Computed values

## zinc-blende InAs (space group F-43m), Mo on In's site, charge +1, 2 unpaired electrons, no free-carrier scattering
PBEsol (partly with r2SCAN force constants) + T-matrix and Boltzmann transport results
remark: the same calculation in r2SCAN missed its lab check on dopants that give free carriers; the defect's scattering is probably a little low; leaves out scattering by the defect's spin or reorientation; the host's gap nearly or wholly closes in this functional
lattice thermal conductivity at 300 K for a defect concentration of 1 × 10¹⁷ cm⁻³: 20.8 W m-1 K-1
lattice thermal conductivity at 300 K for a defect concentration of 1 × 10¹⁸ cm⁻³: 20.7 W m-1 K-1
κph (T = 300 K, n_def = 1 × 10¹⁹ cm⁻³): 19.7 W m-1 K-1
300 K lattice thermal conductivity at a defect density of 1E20 cm-3: 14.6 W m-1 K-1
lattice thermal conductivity (LTC) with 1 × 10^21 defects/cm^3 at T = 300 K: 7.71 W m-1 K-1

## β-Si3N4, Mg–P defect pair (Mg_Si–P_Si), charge +1, spin 1, about C1 symmetry, nucleus: N with 2 Si at 1.74 Å and 1 Mg at 1.98 Å, with the most spin
DFT-HSE06 results
¹⁴N A-tensor eigenvalue of smallest magnitude: -6.21 MHz
¹⁴N HFC principal value Aii (second largest in magnitude): -6.41 MHz
¹⁴N hyperfine A-tensor eigenvalue with the largest absolute value: 47.7 MHz
core-polarization contribution to the ¹⁴N isotropic hyperfine coupling constant: -17.7 MHz

## tetragonal InAlP2 (space group P-4m2), Pt replacing In
DD-RSH-CAM results
remark: spin-orbit coupling matters here, and is left out; less sure for a partly filled d or f shell
(+1/0) CTL above the VBM: 0.53 eV
(+1/0) CTL below the CBM: 1.84 eV
(0/−1) CTL above the VBM: 1.11 eV
(0/−1) CTL below the CBM: 1.26 eV
(−1/−2) CTL above the VBM: 1.74 eV
(−1/−2) CTL below the CBM: 0.64 eV

## 3C-SiC (space group F-43m), Ag on Si's site, 3C polytype, charge -2, spin 1/2, about C3v symmetry, nucleus: Ag with 4 C at 2.15 to 2.16 Å, part of the defect, 2.16 Å from the atom with the most spin
DFT-HSE06 results
local spin population from Voronoi analysis: 0.189 electrons
site-projected net spin of s character (PAW sphere): -0.003 electrons
p-orbital spin population in the atom's PAW sphere: 0.024 electrons
d-projected spin magnetization within the atom's PAW sphere: 0.119 electrons
Nf↑ − Nf↓ in the atom's PAW sphere: 0.001 electrons

## pristine bixbyite-type In2O3(111), N atom (bonded to 2 C and Hf) of intact adsorbed HfCp(NMe2)3, coverage 0.56 per nm²
PBEsol ΔSCF on r2SCAN+rVV10 geometries results
remark: not checked against measurements; at best metastable, as a reacted form is lower
N 1s CLS referenced to N bonded to 2 C and Hf in free CpHf(NMe2)3, average of 3 like atoms: -0.08 eV

## Ta5N6 (space group P63/mcm), C trapped at a vacancy of Ta, the lowest of the inequivalent Ta sites, C next to 1 N, host N/Ta displaced off the lattice sites
RPBE on rescaled r2SCAN geometries results
remark: not checked against measurements; the real crystal is probably full of vacancies, unlike this ideal one; a site further from the vacancy may bind it more
binding energy Eb between the vacancy and the C interstitial (zero-point vibrations omitted, positive if binding is favourable): -0.25 eV
energy released when the vacancy captures an interstitial C atom (positive if exothermic, with r²SCAN zero-point correction): -0.25 eV

## HO2⁻ cleavage of the Si–N bond in Si(OH)2F–NHSiH3 (Si3N4 cluster model) in aqueous solution, without O–O bond scission, 3 further explicit waters, etchant at 1 mol/L, associative path
ωB97M-V/SMD//B3LYP-D4 results
remark: this method missed its lab check; ωB97M-V's Si-N barriers are far below those from measured etch rates
gas-phase ΔEel part of the activation Gibbs energy at 25 °C: 49.2 kJ/mol
continuum solvation component of the Gibbs free energy barrier at 25 °C: -10.5 kJ/mol
zero-point energy contribution to the Gibbs free energy of activation at 25 °C: -2.7 kJ/mol
thermal enthalpy part of the Gibbs energy barrier at 25 °C: -2.7 kJ/mol
−TΔS‡ at 25 °C: 4.5 kJ/mol

## a-SiOCN (11 at.% H, Si40O40N18C10H14 supercell), reaction Si-C + HBr → Si-Br + H-C of one molecule with one Si-C bond, at one 2.03 Å bond picked for a low transition state, with the attacked Si bonded to 1 O, 1 N and 2 C, and the leaving C to 4 Si at angles of 99°, 115° and 116° to the bond
PBE0-D3(BJ) on r2SCAN+rVV10 geometries results
remark: the glass is a bond-switching model; the highest of 2 saddles
calculated supercell bandgap at the Γ point in the transition state: 5.38 eV

## free-standing TiO2 in the rutile structure (P42/mnm, (110) slab, thickness = 6 cation layers), 2×1 cell, bare, doped with 1 Ta for Ti and 1 N for O per 38 Å² cell, dopants in the second cation layer
one-shot HSE06 on r2SCAN+rVV10 orbitals and geometries results
remark: the same calculation in r2SCAN+rVV10 missed its lab check
Ta segregation energy relative to the central layer of the film, negative for favorable segregation: -0.121 eV per Ta

## amorphous Ga-Zn-O with Ga:Zn = 1:1, O atom (bonded to 2 Ga and 1 Zn at 1.82 to 2.05 Å), defect-free, quenched sample 3
LAK on r2SCAN geometries results
remark: such values missed their lab check; a learned potential made the glass
¹⁷O quadrupolar coupling constant C_Q: 3.43 MHz

## alpha-Al2O3 (space group R-3c), Os on Al's site, charge +3, spin 1, about C1 symmetry, nucleus: O with 3 Al at 1.92 to 2.13 Å and 1 Os at 1.96 Å, 1.96 Å from the atom with the most spin
DFT-HSE06 results
p-orbital spin population in the atom's PAW sphere: 0.060 electrons

## copper (100) surface, bare before adsorption, with 1.0 × 10¹⁴ S atoms/cm² adsorbed, removal of one surface atom as Cu(g), 1.01 nm² cell
RPBE//r2SCAN+rVV10 results
remark: not checked against measurements; an upper bound
energy cost of removal at the easiest site found, with any ligands abstracted from the surface: 3.65 eV

## fourth transition state in the aqueous cleavage of the Si-N bond of Si(NHSiH3)(NH2)2-NHSiH3 (a cluster model of silicon nitride) by HF with HCl, 3 further explicit waters, etchant at 1 mol/L, its parts already together, associative path; at this point: Si-N breaks
ωB97M-V/SMD//B3LYP-D4 results
central Si atomic charge (IAO): 1.86 e
partial charge on the leaving nitrogen from intrinsic atomic orbital analysis: -1.04 e

## the transition state for diffusion of O into the Si/Ti-terminated Ti5Si3(0001) surface, the most weakly bound atom of an adsorbed layer of 10.4 O atoms/nm² (5 per cell), with the others left on the surface, between its most stable site up to 2.15 Å deep and that 2.15 to 4.3 Å deep
rev-vdW-DF2 results
ν⊥(O) (lower of two modes perpendicular to the path, fixed host): 414 cm⁻¹
frozen-host vibration frequency of the oxygen atom for the harder of its two modes transverse to the path: 650 cm⁻¹

## the gas-phase protolysis Ru(MeCp)2 + HCl → Ru(MeCp)Cl + MeCpH, MeCpH: 1-methylcyclopentadiene
ωB97X-D3(BJ) results
r(Ru–Cl) for the bond formed in the first product: 2.26 angstrom
Ru-Cl Mayer BO (bond formed, product 1): 0.88
charge on Ru in the first product from Hirshfeld population analysis: 0.32 e
length of the new hydrogen–carbon bond in the second reaction product: 1.11 angstrom
MBO of the newly formed H–C bond in product 2: 0.92

## dimerized Ge(100)-(2×1), θ(H) = 1 ML, one H on every dimer atom, reaction Ge-H* + ZrCp(NMe2)3 → Ge-Zr(C5H5)(NMe2)2* + HNMe2 (ligand exchange on a hydrogen-ended surface), 1.28 nm² cell
HSE06-D3(BJ)//r2SCAN+rVV10 results
remark: not checked against measurements
adsorption energy of the reactant before it reacts (negative values mean binding): -0.83 eV
energy change on going from the separated reactants to the separated products: -0.94 eV
E(adsorbed products) − E(separated reactants), before desorption: -1.38 eV
energy needed to release the adsorbed product into the gas phase: 0.44 eV

## cubic Y2O3, Ca–N defect pair (Ca_Y–N_O), charge +2, spin 1, on the Y site with 6 O at a mean 2.28 Å, about C1 symmetry, nucleus: Y with 5 O at 2.13 to 2.28 Å and 1 N at 2.67 Å, 2.67 Å from the atom with the most spin
r2SCAN on HSE06 geometries results
local spin population from Voronoi analysis: 0.013 electrons

## reaction Rh(EtCp)(cod)* + O* → Rh(cyclo[C(CHCH3)CHCHCHCH])(cod)* + OH* on Rh(111) precovered with 7.6 O per nm², 1.57 nm² cell, cod: 1,5-cyclooctadiene
rev-vdW-DF2 results
remark: this method missed its lab check on clean surfaces' barriers; includes a transfer of charge that depends on the cell, and is probably overstated; the layer has a lower arrangement that the search missed; the search may have missed a lower arrangement of the layer; a lower minimum lies just before the saddle
Ea relative to separately adsorbed reactants: 0.73 eV

## free-standing (011) slab of monoclinic (P21/c) Hf0.5Zr0.5O2 with 8 cation layers, Hf and Zr in alternate planes, with 1 NH3 taken up on each face per 38 Å² cell
one-shot HSE06 on r2SCAN+rVV10 orbitals and geometries results
remark: this method missed its lab check; sensitive to the arrangement of H; the k-mesh can miss a band edge
E_vac − E_VBM(bulk) on the side with the higher vacuum level: 6.89 eV
ionization energy (IE) from the bulk VBM to the lower of the two faces' vacuum levels: 6.85 eV

## cubic Al8SbAs7 (space group F-43m), F replacing Sb, an ordered alloy
DFT-HSE06 results
(+2/0) CTL above the VBM: 0.63 eV
(+2/0) CTL below the CBM: 1.03 eV

## glassy Ga2O3, Ga atom (bonded to 4 O; 3.40 Å from the defect) at interstitial H (charge -1; as a hydroxyl; nearest metals Ga at 2.5 Å, Ga at 2.6 Å, Ga at 2.9 Å, Ga at 3.2 Å and Ga at 3.2 Å)
DFT-r2SCAN results
remark: such values missed their lab check; a learned potential made the glass; it may ionize in a larger cell; metals trap two of the electrons
⁷¹Ga quadrupolar coupling constant C_Q: -17.7 MHz
EFG asymmetry parameter η: 0.87

## oxygen vacancy in amorphous In–Al–O (In:Al = 2:1)
HSE06 (relaxed in HSE06) results
remark: a learned potential made the glass; probably too shallow; leaves out levels buried in the valence band; some of its traps are shallow in r2SCAN, and may ionise in a larger cell
SD over sites of the filled KS defect level, q = 0: 0.37 eV

## oxygen vacancy with added NH near the interface of monoclinic HfO2(001) on amorphous SiO2, 0.7 Å into the monoclinic HfO2 from interface 1
DFT-HSE06 results
remark: one site in one model; the passivant doesn't stay bonded at the defect
net magnetic moment (spin only) in charge state +5: 1 μ_B
maximum Hirshfeld spin moment on a single atom (N), charge state +5: 0.47 μ_B

## rutile SnO2, Al–Al defect pair (Al_Sn–Al_Sn), charge 0, spin 1, about C1 symmetry, nucleus: O with 2 Al at 2.12 to 2.17 Å and 1 Sn at 2.21 Å, with the most spin
DFT-HSE06 results
p-orbital spin population in the atom's PAW sphere: 0.727 electrons